At the MACE-MPA-0 (machine-learned potential) level, MgZnSSe (R3m) shows a volume per atom of 23.6 Å3/atom. According to PET-MAD-S 1.6 (machine-learned potential), intermetallic Mg2Bi (Amm2) has a volume per atom of 25.6 Å3/atom.